{"formula": "monoclinic hafnium dioxide", "case": "S-for-O substitution, q = +1, S = 1/2, 3-fold coordinated O site with a mean Hf–O distance of 2.08 Å, approximate C1 symmetry", "xc": "r2SCAN on HSE06 geometries", "remark": "this charge is never the stable one", "net spin on all the Hf atoms [electrons]": 0.02, "net spin on all the O atoms [electrons]": 0.45, "net spin on all the S atoms [electrons]": 0.53}